Compound; Case; Theory; Remark; Result
amorphous SiO2 with 4.1×10¹⁴ OH/cm²; reaction O-H* + SiMe3(OMe) → O-SiMe3* + MeOH (first ligand exchange), cell cross-section 1.45 nm² parallel to the surface; r²SCAN+rVV10; "not checked against measurements; one patch of a glass that a learned potential made"; "adsorption energy before reaction (negative if bound) -1.04 eV; E(separated products) − E(separated reactants) -0.46 eV; E(adsorbed products) − E(separated reactants), before desorption -0.84 eV; product desorption energy 0.38 eV"
Cl-covered Si(001)-2×1; "reaction AsH3(g) + Cl* → AsH2* + HCl(g) (exchange with a surface group; the two bonds swap partners) at a surface Si atom, 2.36 nm² cell"; RPBE//r²SCAN+rVV10; not checked against measurements; "reactant adsorption energy (negative if bound) 0.09 eV; net energy change from isolated reactants to isolated products 0.44 eV; energy of reaction with all products still adsorbed, relative to the isolated reactants 1.42 eV"
otherwise Cl-covered Ge(001)-2×1; reaction Si3H8(g) → Si2H5* + SiH3* (dissociative adsorption) at the two atoms of one dimer (bare Ge and bare Ge), 2.56 nm² cell; r²SCAN+rVV10; not checked against measurements; "adsorption energy before reaction (negative if bound) -0.90 eV; ΔE_rxn from the separated reactants to the product, at the most favourable site found -2.32 eV"
H/Si(001)-(2×1), H-covered everywhere but the reaction site; reaction Si2H6(g) → SiH3* + SiH3* (dissociative adsorption) at the two atoms of one dimer (bare Ge and bare Ge), cell cross-section 2.36 nm² parallel to the surface; ωB97M-V//r²SCAN+rVV10; not checked against measurements; "adsorption energy before reaction (negative if bound) -0.54 eV; reaction energy relative to the separated reactants -2.42 eV"